First-principles data

RPBE run on Ge diffusion in bulk fcc Au (remark: the same calculation in r2SCAN missed its lab check) finished: Ge_Au–V_Au pair migration barrier = 0.35 eV